| compound | system | method | remark | stable charge with the Fermi level at the VBM of Si0.25Ge0.75 [e] | stable charge with the Fermi level at the CBM of Si0.25Ge0.75 [e] |
|---|---|---|---|---|---|
| near-interface V_O–F complex for SiO₂ on strain-relaxed Si₀.₂₅Ge₀.₇₅(001) | 0.0 Å deep in a-SiO₂, measured from interface 1 | r²SCAN | one site in one model; shallow levels aren't counted; its depth differs with its charge | 1 | -1 |